Relaxed structures from a DFT study of O on Sb's site at the Al core of the 90° Shockley partial in AlSb (F-43m)

They can include metastable forms and reference structures, such as a clean host or a free molecule. Learned potentials proposed many of the starting structures, and made any amorphous part.

The defect in the dipole's cell (Al288OSb287, net moment 1 μB), relaxed in r2SCAN:
576
Lattice="21.3824 -21.4636 0.0156 23.9224 21.4636 -0.0279 0 0 17.4789" pbc="T T T"
Sb 22.253 -18.335 0.013
Al 24.752 -17.43 0.018
Sb 24.641 -14.755 0.012
Sb 17.068 -14.733 0.017
Al 19.599 -13.845 0.017
Al 27.135 -13.833 0.02
Sb 11.951 -11.154 0.037
Sb 19.562 -11.163 0.019
Sb 27.1 -11.169 0.013
Al 22.092 -10.279 0.014
Al 14.475 -10.198 0.037
Sb 22.125 -7.601 0.019
Sb 29.628 -7.634 0.008
Sb 14.499 -7.474 0.05
Al 32.135 -6.754 0.025
Al 9.369 -6.665 0.026
Al 17.08 -6.678 0.025
Al 24.651 -6.705 0.014
Sb 32.179 -4.084 0.019
Sb 9.28 -3.989 0.035
Sb 17.218 -4.002 0.014
Sb 24.767 -4.028 0.019
Al 4.19 -3.116 0.023
Al 19.778 -3.115 0.022
Al 27.293 -3.121 0.007
Sb 27.637 -0.454 -0.005
Al 1.237 0.456 0.018
Al 22.595 0.458 0.035
Sb 22.999 3.117 0.018
Sb 30.658 3.096 -0.002
Sb 38.584 3.094 0.01
Sb 15.711 3.342 -0.008
Al 25.549 4.027 0.015
Al 41.105 4.048 -0.01
Al 18.196 4.13 0.002
Sb 33.319 6.642 0.033
Sb 25.681 6.707 0.011
Sb 18.227 6.772 0.007
Al 20.727 7.636 0.003
Al 28.22 7.599 0.015
Al 35.86 7.587 0.006
Sb 13.223 10.247 -0.009
Sb 20.739 10.298 0.007
Sb 28.264 10.283 0.008
Al 15.726 11.119 0.028
Al 23.242 11.197 0
Al 30.798 11.179 0.018
Sb 23.198 13.871 -0.007
Sb 30.771 13.866 0.004
Al 18.187 14.676 -0.01
Al 25.708 14.767 -0.006
Sb 25.596 17.443 -0.017
Al 20.552 18.317 -0.019
Sb 3.791 -0.449 0.077
Sb 20.025 -0.445 0.082
Al 15.169 0.759 0.053
Al 33.275 3.922 0.074
Sb 15.697 13.777 0.065
Al 34.696 -3.283 0.182
Al 12.673 1.224 0.171
Sb 35.203 -0.666 0.661
Sb 37.855 -0.655 1.916
Al 15.935 -3.043 2.148
Sb 31.279 -0.493 2.127
Sb 11.962 3.035 2.068
Al 9.492 7.604 2.139
Sb 18.489 -18.314 2.191
Al 21.003 -17.416 2.197
Sb 28.386 -14.761 2.184
Sb 20.875 -14.742 2.197
Al 15.746 -13.875 2.2
Al 23.389 -13.852 2.195
Sb 15.743 -11.165 2.202
Sb 23.348 -11.178 2.194
Sb 30.841 -11.206 2.179
Al 33.354 -10.364 2.186
Al 18.289 -10.272 2.206
Al 25.86 -10.281 2.197
Al 10.696 -10.201 2.225
Sb 33.34 -7.718 2.189
Sb 18.328 -7.582 2.215
Sb 25.885 -7.61 2.195
Sb 10.704 -7.469 2.225
Al 20.875 -6.703 2.205
Al 28.401 -6.73 2.19
Al 13.215 -6.451 2.219
Sb 28.49 -4.053 2.188
Sb 5.521 -3.987 2.218
Sb 20.996 -4.023 2.216
Sb 13.274 -3.652 2.172
Al 38.253 -3.292 2.176
Al 31.001 -3.173 2.2
Al 23.541 -3.12 2.202
Sb 23.827 -0.449 2.207
Al 5.103 0.464 2.24
Al 26.383 0.467 2.161
Al 42.812 0.482 2.153
Sb 4.629 3.119 2.182
Sb 19.245 3.106 2.212
Sb 26.813 3.128 2.194
Al 37.171 3.896 2.188
Al 7.109 4.035 2.167
Al 21.775 4.013 2.209
Al 29.4 4.007 2.194
Al 14.384 4.097 2.168
Sb 37.127 6.622 2.181
Sb 14.455 6.747 2.189
Sb 21.914 6.69 2.195
Sb 29.499 6.699 2.197
Al 16.962 7.591 2.198
Al 24.433 7.608 2.196
Al 32.059 7.572 2.227
Sb 16.975 10.247 2.208
Sb 24.484 10.289 2.189
Sb 32.096 10.29 2.205
Al 19.471 11.154 2.193
Al 27.007 11.197 2.192
Sb 19.433 13.822 2.187
Sb 26.988 13.88 2.184
Al 21.924 14.739 2.18
Al 29.514 14.795 2.195
Sb 21.809 17.413 2.165
Al 24.297 18.33 2.165
Sb 23.948 21.004 2.168
Al 35.833 -6.858 2.289
Al 8.058 -3.041 2.278
Sb 16.107 -0.388 2.305
Al 18.746 0.463 2.268
Sb 34.52 3.029 2.308
Sb 35.792 -4.207 2.395
Sb 7.71 -0.377 2.354
Al 33.746 0.444 2.597
Al 38.91 0.454 4.205
Sb 41.5 -0.456 4.266
Al 30.078 0.45 4.282
Sb 15.425 2.94 4.338
Al 41.102 4.037 4.339
Al 10.784 4.054 4.299
Sb 10.755 6.716 4.3
Al 20.549 18.338 4.338
Sb 22.265 -18.331 4.378
Al 24.765 -17.429 4.378
Sb 24.637 -14.76 4.377
Sb 17.064 -14.744 4.377
Al 19.597 -13.855 4.379
Al 27.141 -13.876 4.371
Sb 11.956 -11.17 4.395
Sb 19.567 -11.174 4.381
Sb 27.086 -11.21 4.375
Al 22.095 -10.286 4.38
Al 29.592 -10.343 4.367
Al 14.478 -10.207 4.372
Sb 29.58 -7.689 4.375
Sb 22.132 -7.608 4.381
Sb 14.503 -7.483 4.359
Al 32.098 -6.897 4.375
Al 24.655 -6.708 4.379
Al 17.07 -6.632 4.39
Al 9.499 -6.427 4.41
Sb 32.082 -4.263 4.363
Sb 39.484 -4.099 4.387
Sb 24.774 -4.033 4.377
Sb 17.14 -3.941 4.398
Sb 9.627 -3.645 4.425
Al 4.16 -3.134 4.384
Al 19.733 -3.109 4.392
Al 27.299 -3.136 4.373
Sb 3.796 -0.462 4.366
Sb 27.562 -0.46 4.354
Sb 20.015 -0.438 4.43
Al 1.268 0.466 4.352
Al 22.603 0.461 4.396
Sb 8.325 3.138 4.358
Sb 23.018 3.121 4.383
Sb 30.651 3.09 4.401
Sb 38.561 3.117 4.35
Al 17.947 3.93 4.376
Al 25.564 4.039 4.375
Sb 18.133 6.621 4.378
Sb 33.317 6.644 4.436
Sb 25.702 6.723 4.375
Al 13.233 7.631 4.364
Al 20.645 7.551 4.374
Al 28.242 7.632 4.375
Al 35.866 7.573 4.374
Sb 20.702 10.231 4.371
Sb 13.214 10.277 4.373
Sb 28.307 10.329 4.372
Al 15.732 11.103 4.397
Al 23.208 11.159 4.372
Al 30.847 11.264 4.378
Sb 15.715 13.75 4.431
Sb 23.179 13.838 4.364
Sb 30.88 13.987 4.371
Al 18.186 14.695 4.378
Al 25.688 14.746 4.364
Sb 25.574 17.422 4.35
Al 12.408 -2.441 4.473
Al 14.644 0.194 4.542
Al 33.28 3.931 4.495
Al 34.506 -3.311 4.574
Al 9.066 0.538 4.555
O 12.918 -0.617 4.73
Sb 33.99 -0.687 5.088
Al 11.536 0.336 5.612
Sb 31.354 -0.671 6.331
Sb 37.914 -0.506 6.443
Sb 11.983 2.972 6.401
Sb 30.847 -11.215 6.547
Al 13.244 -6.555 6.543
Al 30.962 -3.304 6.543
Al 38.22 -3.189 6.549
Al 8.018 -3.047 6.544
Sb 7.503 -0.411 6.543
Al 4.981 0.465 6.548
Al 42.775 0.466 6.46
Sb 4.628 3.131 6.543
Al 7.114 4.046 6.543
Al 14.406 4.036 6.512
Sb 14.438 6.698 6.536
Al 9.506 7.586 6.497
Sb 19.443 13.798 6.547
Sb 26.979 13.866 6.546
Al 21.924 14.747 6.544
Al 29.503 14.775 6.545
Sb 21.811 17.427 6.525
Al 24.302 18.341 6.53
Sb 23.958 21.019 6.499
Sb 18.466 -18.326 6.555
Al 20.99 -17.429 6.561
Sb 20.865 -14.753 6.566
Sb 28.388 -14.753 6.556
Al 23.383 -13.865 6.564
Al 15.792 -13.828 6.562
Sb 23.338 -11.19 6.567
Sb 15.765 -11.133 6.551
Al 18.307 -10.259 6.561
Al 25.851 -10.298 6.557
Al 33.348 -10.339 6.575
Al 10.694 -10.216 6.576
Sb 33.335 -7.689 6.586
Sb 18.346 -7.576 6.556
Sb 25.869 -7.629 6.565
Sb 10.707 -7.494 6.577
Al 35.842 -6.857 6.624
Al 28.386 -6.771 6.566
Al 20.89 -6.698 6.563
Sb 28.448 -4.104 6.566
Sb 5.497 -4.012 6.558
Sb 21.016 -4.022 6.556
Sb 13.333 -3.823 6.598
Al 23.561 -3.119 6.562
Sb 23.877 -0.451 6.555
Al 18.722 0.462 6.599
Al 26.42 0.475 6.554
Sb 19.228 3.103 6.555
Sb 26.806 3.138 6.563
Al 21.764 4.01 6.555
Al 29.375 4.029 6.561
Al 37.273 4.018 6.572
Sb 21.909 6.688 6.557
Sb 29.49 6.716 6.564
Sb 37.189 6.709 6.555
Al 16.945 7.565 6.56
Al 24.431 7.6 6.556
Al 32.041 7.605 6.591
Sb 16.971 10.224 6.575
Sb 24.481 10.281 6.554
Sb 32.086 10.309 6.568
Al 19.469 11.132 6.554
Al 27.004 11.185 6.554
Sb 35.809 -4.206 6.683
Al 15.944 -3.056 6.659
Sb 16.078 -0.383 6.74
Sb 34.735 3.086 6.677
Al 35.469 0.49 6.949
Sb 11.201 -0.463 8.252
Al 39.135 0.439 8.602
Al 10.788 4 8.605
Sb 22.263 -18.333 8.744
Al 24.765 -17.432 8.744
Sb 24.646 -14.756 8.746
Al 27.141 -13.834 8.727
Sb 27.102 -11.169 8.741
Al 29.621 -10.312 8.737
Al 14.491 -10.237 8.738
Sb 14.53 -7.535 8.711
Sb 39.483 -4.128 8.705
Al 4.191 -3.114 8.748
Al 11.801 -3.041 8.7
Sb 20.105 -0.456 8.709
Sb 27.748 -0.456 8.672
Sb 41.65 -0.464 8.677
Al 8.709 0.432 8.736
Al 30.353 0.446 8.656
Al 1.263 0.459 8.733
Al 22.653 0.456 8.725
Sb 8.319 3.107 8.721
Sb 23.01 3.12 8.739
Sb 30.692 3.111 8.717
Sb 38.583 3.09 8.745
Sb 15.632 3.255 8.735
Al 25.556 4.031 8.747
Al 41.105 4.045 8.725
Sb 10.743 6.672 8.661
Sb 25.684 6.709 8.745
Al 13.223 7.592 8.718
Al 20.705 7.619 8.746
Al 35.868 7.589 8.74
Sb 13.214 10.243 8.73
Sb 20.73 10.285 8.745
Sb 28.265 10.281 8.745
Al 23.234 11.192 8.738
Sb 23.195 13.868 8.731
Sb 30.773 13.865 8.742
Al 18.186 14.672 8.722
Al 25.706 14.768 8.73
Sb 25.596 17.445 8.717
Al 20.551 18.318 8.711
Sb 17.067 -14.734 8.752
Al 19.599 -13.844 8.752
Sb 11.956 -11.159 8.764
Sb 19.563 -11.162 8.752
Al 22.093 -10.275 8.751
Sb 22.13 -7.596 8.753
Sb 29.631 -7.64 8.752
Al 32.138 -6.758 8.767
Al 9.371 -6.666 8.772
Al 17.097 -6.696 8.753
Al 24.657 -6.7 8.751
Sb 32.191 -4.082 8.77
Sb 9.281 -3.991 8.765
Sb 17.25 -4.025 8.773
Sb 24.785 -4.02 8.75
Al 19.803 -3.122 8.756
Al 27.319 -3.121 8.752
Sb 3.831 -0.442 8.77
Al 33.3 3.953 8.811
Al 18.12 4.084 8.754
Sb 18.205 6.736 8.75
Sb 33.324 6.66 8.766
Al 28.223 7.597 8.754
Al 15.724 11.101 8.757
Al 30.798 11.178 8.759
Sb 15.701 13.755 8.789
Al 34.717 -3.292 8.918
Al 15.088 0.668 9.06
Sb 35.247 -0.676 9.376
Al 12.745 0.632 10.132
Sb 37.868 -0.664 10.669
Sb 13.33 -3.91 10.81
Sb 11.955 3.129 10.82
Sb 18.486 -18.31 10.929
Al 21.003 -17.414 10.928
Sb 20.875 -14.739 10.933
Sb 28.378 -14.723 10.906
Al 15.75 -13.873 10.938
Al 23.391 -13.848 10.928
Sb 15.745 -11.166 10.935
Sb 23.348 -11.173 10.933
Sb 30.849 -11.233 10.913
Al 33.348 -10.355 10.926
Al 18.293 -10.28 10.944
Al 25.862 -10.276 10.929
Sb 33.332 -7.709 10.94
Sb 25.889 -7.602 10.935
Al 20.882 -6.701 10.942
Al 28.407 -6.72 10.932
Al 13.26 -6.609 10.883
Sb 21.024 -4.02 10.95
Sb 28.511 -4.041 10.938
Al 38.265 -3.303 10.911
Al 15.97 -3.074 10.919
Al 23.57 -3.114 10.939
Sb 31.349 -0.482 10.921
Sb 23.909 -0.447 10.902
Al 26.486 0.454 10.879
Al 42.802 0.483 10.876
Sb 4.622 3.118 10.916
Sb 19.299 3.119 10.931
Sb 26.835 3.123 10.918
Al 37.175 3.903 10.926
Al 21.809 4.029 10.934
Al 29.419 3.987 10.937
Al 7.079 4.087 10.871
Al 14.388 4.147 10.89
Sb 37.133 6.626 10.918
Sb 21.93 6.704 10.929
Sb 29.504 6.681 10.93
Sb 14.458 6.787 10.925
Al 9.511 7.566 10.859
Al 16.97 7.609 10.934
Al 24.445 7.614 10.932
Sb 16.979 10.262 10.947
Sb 24.485 10.294 10.926
Sb 32.09 10.27 10.942
Al 19.475 11.164 10.929
Al 27.007 11.195 10.928
Sb 19.433 13.832 10.924
Sb 26.981 13.877 10.921
Al 21.925 14.746 10.916
Al 29.505 14.785 10.928
Sb 21.807 17.42 10.9
Al 24.296 18.336 10.897
Sb 23.947 21.01 10.878
Al 10.691 -10.234 10.959
Sb 18.337 -7.593 10.952
Sb 10.706 -7.52 10.952
Al 35.84 -6.889 11.011
Sb 5.495 -3.996 10.95
Al 31.029 -3.16 10.963
Al 8.022 -3.055 10.983
Sb 16.553 -0.455 10.973
Al 19.04 0.447 10.957
Al 5.104 0.46 10.952
Sb 34.534 3.051 11.036
Al 32.059 7.56 10.969
Sb 35.821 -4.252 11.105
Sb 7.703 -0.38 11.065
Al 33.847 0.453 11.314
Sb 12.793 -0.436 12.648
Al 12.157 -3.017 13.043
Sb 41.506 -0.452 13.005
Al 38.908 0.453 12.964
Al 10.751 4.052 13.042
Sb 22.257 -18.328 13.114
Al 24.756 -17.424 13.113
Sb 24.636 -14.755 13.113
Sb 17.06 -14.735 13.125
Al 19.597 -13.854 13.121
Al 27.135 -13.857 13.105
Sb 11.957 -11.184 13.136
Sb 19.565 -11.173 13.127
Sb 27.088 -11.193 13.113
Al 22.094 -10.28 13.122
Al 29.6 -10.336 13.096
Al 14.483 -10.228 13.121
Sb 29.592 -7.677 13.114
Sb 22.13 -7.601 13.127
Sb 14.507 -7.519 13.106
Al 32.1 -6.845 13.124
Al 17.073 -6.666 13.134
Al 24.657 -6.701 13.123
Al 9.449 -6.544 13.14
Sb 32.117 -4.207 13.138
Sb 39.487 -4.096 13.133
Sb 17.179 -3.98 13.14
Sb 24.786 -4.024 13.124
Sb 9.479 -3.809 13.145
Al 4.146 -3.131 13.12
Al 19.77 -3.112 13.129
Al 27.314 -3.123 13.128
Sb 3.77 -0.46 13.074
Sb 27.608 -0.453 13.114
Al 15.28 0.442 13.109
Al 30.162 0.411 13.144
Al 1.247 0.466 13.074
Al 22.72 0.455 13.126
Sb 15.564 3.121 13.051
Sb 23.051 3.124 13.11
Sb 30.655 3.076 13.15
Sb 38.556 3.118 13.094
Sb 8.235 3.27 13.104
Al 18.069 4.017 13.105
Al 25.589 4.031 13.109
Al 41.097 4.042 13.082
Sb 10.752 6.717 13.06
Sb 18.179 6.687 13.115
Sb 25.708 6.715 13.109
Al 13.226 7.648 13.102
Al 20.685 7.589 13.112
Al 28.245 7.613 13.11
Al 35.865 7.564 13.116
Sb 13.212 10.291 13.113
Sb 20.717 10.26 13.109
Sb 28.293 10.306 13.108
Al 15.733 11.112 13.139
Al 23.221 11.174 13.111
Al 30.829 11.222 13.118
Sb 23.18 13.85 13.102
Sb 30.838 13.93 13.108
Al 18.186 14.699 13.118
Al 25.688 14.751 13.102
Sb 25.564 17.426 13.089
Al 20.551 18.342 13.079
Sb 20.176 -0.454 13.172
Al 33.277 3.917 13.237
Sb 33.319 6.631 13.178
Sb 15.714 13.757 13.175
Al 34.579 -3.302 13.268
Al 8.745 0.672 13.344
Sb 34.227 -0.703 13.665
Al 11.1 0.594 14.381
Sb 31.471 -0.57 15.23
Sb 37.951 -0.5 15.223
Al 42.778 0.467 15.203
Al 9.492 7.607 15.238
Sb 23.963 21.022 15.24
Sb 18.463 -18.324 15.297
Al 20.987 -17.429 15.303
Sb 20.866 -14.751 15.308
Sb 28.366 -14.709 15.311
Al 23.384 -13.861 15.305
Al 15.784 -13.818 15.316
Sb 23.341 -11.185 15.307
Sb 30.844 -11.197 15.286
Sb 15.753 -11.117 15.321
Al 18.302 -10.262 15.311
Al 25.855 -10.291 15.302
Al 33.349 -10.327 15.317
Al 10.691 -10.234 15.318
Sb 33.337 -7.678 15.324
Sb 18.338 -7.58 15.314
Sb 25.877 -7.62 15.308
Sb 10.706 -7.52 15.32
Al 20.882 -6.696 15.313
Al 28.393 -6.745 15.303
Al 13.255 -6.592 15.311
Sb 28.48 -4.078 15.314
Sb 5.468 -4.029 15.299
Sb 21.014 -4.019 15.313
Sb 13.323 -3.885 15.318
Al 30.976 -3.172 15.297
Al 38.227 -3.184 15.3
Al 7.979 -3.064 15.306
Al 15.94 -3.055 15.342
Al 23.56 -3.117 15.308
Sb 7.337 -0.445 15.321
Sb 23.865 -0.448 15.342
Al 4.858 0.455 15.307
Al 18.887 0.457 15.334
Al 26.409 0.467 15.309
Sb 4.593 3.131 15.291
Sb 11.974 3.073 15.268
Sb 19.29 3.117 15.289
Sb 26.805 3.132 15.311
Al 21.81 4.019 15.289
Al 29.376 4.024 15.309
Al 37.259 4.01 15.317
Al 7.054 4.102 15.31
Al 14.449 4.071 15.251
Sb 14.449 6.728 15.27
Sb 21.93 6.697 15.295
Sb 29.486 6.709 15.307
Sb 37.184 6.704 15.301
Al 16.959 7.591 15.299
Al 24.447 7.602 15.293
Al 32.039 7.589 15.335
Sb 16.974 10.248 15.321
Sb 24.484 10.281 15.293
Sb 32.083 10.292 15.31
Al 19.476 11.144 15.295
Al 27.005 11.178 15.293
Sb 19.444 13.808 15.29
Sb 26.97 13.858 15.285
Al 21.926 14.753 15.286
Al 29.492 14.758 15.286
Sb 21.81 17.431 15.27
Al 24.301 18.344 15.275
Al 35.844 -6.841 15.371
Sb 35.812 -4.192 15.428
Sb 16.313 -0.391 15.4
Sb 34.725 3.062 15.421
Al 35.482 0.467 15.661
Sb 10.978 -0.557 16.845
Al 11.805 -3.041 17.405
Sb 41.673 -0.464 17.432
Al 30.208 0.433 17.364
Al 39.169 0.452 17.361
Sb 8.311 3.129 17.445
Al 10.756 4.104 17.431
Sb 10.732 6.751 17.424
Al 29.614 -10.301 17.475
Sb 39.482 -4.127 17.458
Al 8.582 0.448 17.472
Al 13.238 7.597 17.465
